formula & symmetry & case & theory & result & measured \\
\hline
monoclinic calcium tungsten oxide (CaW2O7) & P2_1/c, monoclinic & no spin & r2SCAN meta-GGA & volume 12.9 Å³/atom & - \\
tetragonal radium telluride (RaTe3) & P4bm, tetragonal & - & r²SCAN+rVV10 & calculated band gap 1.06 eV & - \\
orthorhombic Zr2PON & Pmmn, orthorhombic & - & r²SCAN+rVV10 & volume 14.4 Å³/atom & - \\
orthorhombic copper selenide (Cu2Se3) & Cmc2_1, orthorhombic & - & HSE06+D3 & energy of formation -0.08 eV/atom & - \\
PtSc2S4 & Cmmm & - & r²SCAN+rVV10 & volume 19.0 Å³/atom & - \\
PtTh2H3O2 & Immm & - & r²SCAN+rVV10 & bulk modulus 144 GPa & - \\
orthorhombic Cr2HfGeSe6 & Fdd2, orthorhombic & - & r2SCAN meta-GGA & bulk modulus 47 GPa & - \\
tetragonal indium selenide (InSe) & I4/m, tetragonal & - & r²SCAN+rVV10 & bulk modulus 18 GPa & InSe (phase not stated): bulk modulus 24 GPa \\